transition-state theory on ωB97M-V//r2SCAN+rVV10 gives tetrakis(dimethylamido)hafnium adsorbed on a full inhibitor layer of butyltrihydroxysilane (bound by Si(nBu)(OH)3 + H* → SiC4H11O2* + H2O; 2.8 per nm²) on amorphous SiO2 with 4.1 OH per nm² (1.45 nm² cell) (remark: not checked against measurements; one patch of a glass that a learned potential made; the slab has a lower form; with estimated vibrations) an Arrhenius E_des for intact molecular desorption at 250 °C of 1.47 eV, a log10 k_des (k_des in s⁻¹) for desorption of the intact molecule at 150 °C of 4.8, a log10 k_des (k_des in s⁻¹) for desorption of the intact molecule at 250 °C of 8.2 and a log10 k_des (k_des in s⁻¹) for desorption of the intact molecule at 350 °C of 10.4.